Calculated properties

## isolated Mo adatom on Cu(100) whose top layer contains Sb at a fraction of 1/4
r²SCAN+rVV10 results
remark: a lower site may have been missed; the adatom is metastable, as it's lower once it enters or rearranges the surface; the added element's arrangement is assumed
energy change when the adatom swaps with a surface atom: -1.856 eV